Calculated properties

Ge4Zn2O4Br3Cl (P1), at 2 GPa / GW (G0W0 from HSE06) / theoretical band gap: 3.67 eV
MnFe3Co3 (Fmm2) / HSE06 hybrid DFT / theoretical band gap: 0.00 eV
C6H12Se2 (P-1), at 1 GPa / r2SCAN+D3(BJ) / theoretical band gap: 1.89 eV
NbO2 (Fmm2) / r2SCAN+D3(BJ) / theoretical band gap: 0.00 eV [measured: NbO2 (I41/a): band gap 0.88 eV]
Ba2SnSe2S2 (P2_1/m) / evGW0@PBEsol / theoretical band gap: 3.19 eV
In3GaAl2Sb6 (Pm) / evGW0@r2SCAN / theoretical band gap: 0.86 eV
CsTlF2 (Amm2), in the unit cell of RbTlF2 / r2SCAN meta-GGA / theoretical band gap: 3.28 eV
BaSr2MgTe4 (P-1) / GGA-PBEsol / theoretical band gap: 1.39 eV
CaAlCl5 (C2/c), in the unit cell of CaTiCl5 / HSE06 hybrid DFT / theoretical band gap: 4.90 eV
Cs2TaOI5 (I4mm) / DD-RSH-CAM / theoretical band gap: 2.99 eV
C10H8Br2Cl2N2Pt (P-1), at 1 GPa / HSE06+D3(BJ) / theoretical band gap: 3.20 eV
Pt2FeCo (Imm2) / HSE03 / theoretical band gap: 0.00 eV
In3Ga4P6As (R3m), biaxially strained by +1% in the (0001) plane / HSE06 hybrid DFT / theoretical band gap: 1.46 eV
YBa2Ag3O6 (P4/mmm), at 16 GPa / HSE06 hybrid DFT / theoretical band gap: 0.00 eV
IrSiP (Pmn2_1), biaxially strained by +0.75% in the (010) plane / HSEsol / theoretical band gap: 0.54 eV
C3F3BrN2S3 (P2_1/m) / r2SCAN+D3(BJ) / theoretical band gap: 1.79 eV
LaMnAl (Imma) / PBEsol+DMFT / theoretical band gap: 0.00 eV
PbMn2F6 (P-31m), FM / PBEsol0 / theoretical band gap: 5.10 eV
GaAl2PAs2 (Imm2) / PBE0@PBE / theoretical band gap: 2.74 eV
CoAg6Cu5 (Immm) / PBEsol+DMFT / theoretical band gap: 0.00 eV
RhCoNi2Cu2 (Cm) / HSE06 hybrid DFT / theoretical band gap: 0.00 eV
wolframite-type scandium tantalate / M06-HF / theoretical band gap: 12.83 eV
Ni2Cu (Immm) / GGA-PBEsol / theoretical band gap: 0.00 eV
rhombohedral selenium (R-3), at 1.5 GPa / DFT-LDA / theoretical band gap: 1.06 eV [measured: Se (rhombohedral (Se6 rings), R-3) at ambient pressure: band gap 1.9 eV]
CdPb3Se2Te2 (R3m) / HSE06 hybrid DFT / theoretical band gap: 1.03 eV
Tl2SnF2Cl4 (C2/m), biaxially strained by +2% in the (001) plane / HSE06 hybrid DFT / theoretical band gap: 4.01 eV
HfZr2CrN4 (C2), in the unit cell of HfZr2TiN4 / GGA-PBEsol / theoretical band gap: 0.00 eV
HfPd (P4/nmm), biaxially strained by -1.5% in the (110) plane / v2-sregTM / theoretical band gap: 0.00 eV
Sr2MgSO6 (Fm-3m) / GW (G0W0 from PBE) / theoretical band gap: 4.56 eV
Au3Ag4Zn2In3 (P3m1) / r2SCAN meta-GGA / theoretical band gap: 0.00 eV
MoPt2 (Immm), at 4 GPa / HSE12s / theoretical band gap: 0.00 eV
PtGe2 (Pnnm) / HSE06 hybrid DFT / theoretical band gap: 0.00 eV [measured: band gap 0 eV (metallic, no gap)]